Calculated properties

Compound, Case, Theory, Remark, Result
isolated system of one neutral chromium atom and one neutral barium atom, lowest-energy spin-unrestricted solution found, scalar-relativistic ωB97M-V, unlike r2SCAN's, twice the total spin projection (2S_z) at 1.3 Å 2; twice the total spin projection (2S_z) at 1.4 Å 2; twice the total spin projection (2S_z) at 1.5 Å 2; twice the total spin projection (2S_z) at 1.6 Å 2; twice the total spin projection (2S_z) at 2.6 Å 6
"OH/H-terminated Si(100)-(2×1) (one of each per dimer, all OH on the same side of the dimer row)", "O atom (in a molecule with no bond to the surface; bonded to H and C; donating an H bond to O) of intact adsorbed acetic acid, adsorbate coverage of 0.85 per nm²", PBEsol ΔSCF on r²SCAN+rVV10 geometries, "at best metastable, as a reacted form is lower", oxygen 1s ionisation energy referred to the adsorbate-free surface's vacuum level after calibration against a single measured line 538.04 eV
unimolecular decomposition of C4F10 to 2 C2F5 in the gas phase, parent molecule: decafluorobutane, B2GP-PLYP-D3(BJ)//ωB97X-D3(BJ), not checked against measurements, bond dissociation energy (BDE) at 0 K 3.59 eV
the gas-phase dissociative ionization e⁻ + Zr(OH)3 → Zr(OH)2 + OH⁺ + 2 e⁻, -, PBE0-D3(BJ)//ωB97X-D3(BJ), not checked against measurements; a ground state's spin is unsure, thermochemical reaction threshold ΔE(0 K) 18.51 eV
"Mo(110)-(2×1)-O (θ = 1/2, 3-fold hollow sites)", "Si atom (bonded to 3 H, and to 2 Mo of the surface) of intact adsorbed Si2H6, adsorbate coverage of 0.89 per nm²", r²SCAN ΔSCF on r²SCAN+rVV10 geometries, "its lab check passed, but had no case like this; partly dissociated, with a bond stretched by over 18%", "Si 2p3/2 core-level binding energy (CLBE, Fermi-level reference, aligned to one measured peak) 99.39 eV"
rupture of the Si–N linkage of Si(NH2)F2–NH2 (a molecular model of silicon nitride) by HF and H3O⁺ acting together in water, "explicit solvation by 3 extra waters, 1 molar etchant in preassociated form, associative channel", ωB97M-V/SMD//B3LYP-D4, this method missed its lab check; ωB97M-V's Si-N barriers are far below those from measured etch rates, "free energy of activation ΔG_act (25 °C, max. rise from reactants or any prior minimum) 76.2 kJ/mol; common logarithm of the transition-state theory (TST) rate per bond per second with 1 molar pre-associated etchant at 25 °C -0.5"
gaseous GaMe2I, name: iododimethylgallium, r²SCAN-D4//ωB97X-D3(BJ), this method's mean absolute error is over its lab check's limit, IP_vert 8.82 eV
reaction CO* → C* + O* on Si-terminated tetragonal WSi2(112), -, r²SCAN+rVV10//rev-vdW-DF2, not checked against measurements; the surface itself rearranges, ΔE_rxn (species adsorbed separately) -0.95 eV
anatase (titanium dioxide), "substitutional Sn impurity at the Ti site, minimum-energy configuration at every charge state", HSE06, not checked against measurements, "V_rel (q = 0) 7.4 Å^3; strain derivative of the formation energy in charge state 0 under tensile biaxial strain in the (001) plane -57 meV/%; strain coefficient of the formation energy for uniaxial stress along [100], tension positive, charge state q = 0 -23 meV/%"
dissociative electron attachment to gas-phase WO producing W⁻ and O, -, ωB97M-V//ωB97X-D3(BJ), "not checked against measurements; includes a large, rough spin-orbit shift; a ground state's spin is unsure", thermochemical reaction threshold ΔE(0 K) 6.25 eV
NiCl* on Si-terminated NiSi2(111), -, r²SCAN+rVV10//rev-vdW-DF2, the same calculation in rev-vdW-DF2 missed its lab check, "E_form (ref. Ni(s), HCl(g), H2(g)) -1.41 eV"
wurtzite Ga0.75Sc0.25N with Al on 25% of the cation sites, "stress-free, one quasi-random Ga24Sc12Al12N48 cell", LDA, the same calculation in HSE06 missed its lab check, calculated band gap (counting any defect levels) 3.03 eV